Simulation summary

Compound & Symmetry & Case & Theory & Remark & Result \\
\hline
rhombohedral MoCo & R-3m, no. 166 & - & DFT-PBE & - & cell parameter a 2.673 Å; c-axis length 12.98 Å; ρ 9.601 g cm⁻³; nearest-neighbor distance averaged over all atoms 2.658 Å; smallest first-neighbour distance of molybdenum 2.658 Å; longest Mo bond length in the first coordination shell 2.673 Å \\
monoclinic Fe3PtNi2 & C2/m, no. 12 & ε_biax = +1% in the (001) plane & revPBE & - & net magnetic moment μ 1.66 μB per atom \\
tetragonal HfO2 & - & - & revPBE & doubtful: it includes the strain energy of another functional's geometry & relative energy vs. the P21/c polymorph 56.83 meV/atom \\
rhombohedral In4GaAsSb4 & R-3m, no. 166 & - & LAK & doubtful: it includes the strain energy of another functional's geometry & formation energy 0.04 eV/atom \\